DFT results

Calculations on the reaction C4H12NSi* + NH3 → C4H14N2Si + H* at a full inhibitor layer of bis(dimethylamino)dimethylsilane (bound by SiMe2(NMe2)2 + H* → SiC4H12N* + C2H7N; 0.7 per nm²) on methylated amorphous SiO2 (a model of SiOCH), with 2.8 Si-CH3 and 1.4 OH per nm² (1.45 nm² cell, gas at 10 Pa) with transition-state theory on HSE06-D3(BJ)//r²SCAN+rVV10 (remark: r2SCAN+rVV10 missed its lab check on layers' densities and losses; one patch of a glass that a learned potential made; the slab may have a lower form) yield an Arrhenius parameter Ea for the rate constant from the adsorbed state at 250 °C of 1.54 eV, a log10 of the forward rate constant from the adsorbed state (s⁻¹) at 250 °C of -5.3, a log10 of the rate constant of the reverse reaction in s⁻¹ at 250 °C of 2.2, an Arrhenius activation energy for desorption of the gaseous product at 250 °C of 0.92 eV, a log10 of the first-order rate constant for desorption of the gaseous product in s⁻¹ at 250 °C of 9.7 and a log10 of the fraction of impinging molecules that react at 250 °C of -17.0.